Simulation summary

Crystal & System & Method & Remark & Result \\
\hline
zircon-type HfSiO₄ & vanadium dopant on a Si site & DD-RSH-CAM & a charge may not be stable; the carriers may be the host's own; this method missed its lab check & minimum stable charge state -3 e \\
amorphous SiO₂ with 4.1 OH/nm² & band of the Si-O stretch of O bonded to Hf and Si (mixed with the Si-O stretch of OH bonded to Si; antisymmetric Hf-O stretch of O bonded to Hf and Si; the lower in wavenumber of 2 such; one mode per cell) at the reacting site after the step O-H* + O-HfCl3* → (O)2HfCl2* + HCl (earlier: HfCl4 binds at O-H and loses Cl as HCl), in-plane cell area of 1.5 nm² & rev-vdW-DF2 & not checked against measurements; one small patch, and a learned potential made the glass; the product may have lower forms & IR band intensity per simulation cell (electric field along the surface normal) 3.4 km/mol \\